First-principles data

We ran HSE06 on Ge on Zr's site next to Sr on Zr's site in monoclinic ZrO2 [P21/c] and found that its metastable trap level Et − Ev (-/2-) is 1.44 eV, its metastable trap depth Ec − Et (-/2-) is 3.77 eV, its metastable trap level Et − Ev (2-/3-) is 4.59 eV, its metastable trap depth Ec − Et (2-/3-) is 0.62 eV, its metastable trap level Et − Ev (3-/4-) is 3.88 eV and its metastable trap depth Ec − Et (3-/4-) is 1.33 eV.